{"formula": "W3Nb2TaC5", "sg": "Cm, no. 8", "xc": "GGA-PBE", "remark": "doubtful: it includes the strain energy of another functional's geometry", "mixing enthalpy with respect to Cm Nb3W3C5 and Cm Ta3W3C5 [meV/atom]": -7.453}